Calculated properties

Al3Cu3S5Se (space group P31m) was studied in DFT (LDA), where its energy of mixing ΔE_mix (reference states: CuAlSe2 and CuAlS2, both in space group P3m1) equals 14.02 meV per atom. Al3Cu3S2Se4 (space group Cm) was studied in DFT (LDA), where its energy of mixing ΔE_mix (reference states: CuAlSe2 and CuAlS2, both in space group P3m1) equals 2.702 meV per atom.